Calculated properties

- cubic ScRhCuMg (space group F-43m, cubic): HSE06 hybrid DFT B0 106 GPa
- tetragonal ordered PbS0.5Se0.25Te0.25 (space group P4mm, tetragonal), under uniaxial strain of +1.5% in the [100] direction: rev-vdW-DF2 volume per atom 30.7 Å³/atom